When ScBi<sub>2</sub>AlO<sub>6</sub> (R3) is calculated with MACE-MPA-0 (machine-learned potential), the heat of formation is -2.37 eV per atom.

We ran PBE on Co<sub>7</sub>Ga<sub>6</sub>Ge<sub>2</sub> (Fd-3m) and found that its maximum local spin moment is 0.160 μB.